DFT results

Within DFT (PBEsol), cubic Cu2LiAs in No. 216 is found to have a computed band gap of 0.00 eV.